First-principles data

## LaZnGa (P63mc)
BLYP results
computed band gap: 0.00 eV

## titanium(III) oxide (Ia$\bar{3}$, no. 206), fixed Mn$_2$O$_3$ cell
PBEsol+DMFT results
computed band gap: 0.00 eV
expt.: unstrained Ti2O3 (phase not stated): band gap = 0.2 eV (semiconducting phase below 390 K)

## ordered Cd$_{0.5}$Zn$_{0.5}$Se$_{0.875}$Te$_{0.125}$ (P3m1, no. 156), +2.25% shear deformation between [11$\bar{2}$0] and [0001]
HSE06 hybrid DFT results
computed band gap: 0.74 eV

## GeAs4STe6 (P-3m1), +1.5% biaxial strain in the (0001) plane
rev-vdW-DF2 results
computed band gap: 0.15 eV

## lithium ytterbium sulfide (R$\bar{3}$m, no. 166)
HSEsol results
remark: 4f levels left out
computed band gap: 2.74 eV

## NbGeO$_4$ (Cmmm, no. 65), +2% isotropic strain within the (001) plane
PBEsol+DMFT results
computed band gap: 0.00 eV

## TiNbZn$_4$ (F$\bar{4}$3m, no. 216)
vdW-DF results
computed band gap: 0.00 eV

## GaAlBSb$_3$ (Cm, no. 8)
PBE0 results
computed band gap: 1.24 eV

## Sc$_2$NbSbO$_8$ (Cmmm, no. 65), fixed Sc$_2$BiSbO$_8$ cell
DD-r2SCANH results
computed band gap: 3.37 eV

## C6H8N2O2 (P21/c), +2% biaxial strain in the (010) plane
r2SCAN0 results
computed band gap: 4.16 eV

## PbSi$_5$Ge$_6$ (C222, no. 21)
HSE06 hybrid DFT results
computed band gap: 0.76 eV

## Ba$_2$AuO$_2$Br (R$\bar{3}$m, no. 166)
DD-RSH-CAM results
computed band gap: 5.01 eV

## MgCd$_2$Te$_3$ (P3m1, no. 156)
HSE06@PBE results
computed band gap: 1.86 eV

## CrTaN2 (Cm)
DFT (PBEsol) results
computed band gap: 0.00 eV

## Sr$_4$N$_4$ClF (C2, no. 5), fixed Ba$_4$N$_4$ClF cell
DFT (PBEsol) results
computed band gap: 0.00 eV

## nitronium nitrate (nitrogen pentoxide), 0.5 GPa
DD-RSH-CAM results
computed band gap: 6.00 eV